DFT results

- monoclinic Ni₆Fe₃Si₃O₁₆ in No. 5: r²SCAN density 5.31 g/cm³, formation energy ΔE_cp relative to the most competing phases 29 meV atom⁻¹, atomization energy per atom 5.49 eV atom⁻¹
- VO in P63/mmc: r2SCAN+U density 5.51 g/cm³ [experiment: VO (Fm-3m): density = 5.76 g/cm³ (288 to 298 K)]
- NaGeO2F in Pna21: r²SCAN density 4.66 g/cm³, atomization energy per atom 4.40 eV atom⁻¹
- hexagonal KI in No. 194, nonmagnetic calculation: r²SCAN density 3.08 g/cm³, atomization energy per atom 2.74 eV atom⁻¹ [experiment: KI (B1, Fm-3m): density = 3.13 g/cm³; KI (Fm-3m): cohesive energy = 2.7 eV per atom]
- LaCO in C2/m: r²SCAN density 5.34 g/cm³, formation energy ΔE_cp relative to the most competing phases 34 meV atom⁻¹, atomization energy per atom 6.92 eV atom⁻¹
- monoclinic NaMnH₃ in No. 12: r²SCAN density 2.57 g/cm³, formation energy ΔE_cp relative to the most competing phases 27 meV atom⁻¹, atomization energy per atom 2.41 eV atom⁻¹
- PbS in I41/amd: r2SCAN+rVV10 density 7.68 g/cm³, formation energy ΔE_cp relative to the most competing phases 21 meV atom⁻¹, atomization energy per atom 3.74 eV atom⁻¹ [experiment: PbS (Fm-3m): cohesive energy = 137 kcal/mol; PbS (rock salt, Fm-3m): density = 7.6 g/cm³ (300 K)]
- HBr phase III in Cmc21: r2SCAN+rVV10 density 3.13 g/cm³, formation energy ΔE_cp relative to the most competing phases -179 meV atom⁻¹, atomization energy per atom 2.17 eV atom⁻¹ [experiment: HBr (cubic, Fm-3m): density = 2.78 g/cm³ (100 K)]
- CoAsTe in P213: r2SCAN+rVV10 density 8.18 g/cm³, formation energy ΔE_cp relative to the most competing phases 30 meV atom⁻¹, atomization energy per atom 3.74 eV atom⁻¹
- rhombohedral AgF₃ in No. 167: r²SCAN density 4.50 g/cm³, formation energy ΔE_cp relative to the most competing phases -40 meV atom⁻¹
- orthorhombic Y₁₃Ni₂Al₃ in No. 71: r²SCAN density 4.47 g/cm³, formation energy ΔE_cp relative to the most competing phases 57 meV atom⁻¹, atomization energy per atom 4.29 eV atom⁻¹, Fermi-level density of states 0.95 per eV per atom
- Mn2PN3 in P1: r2SCAN+rVV10 density 4.49 g/cm³, atomization energy per atom 4.69 eV atom⁻¹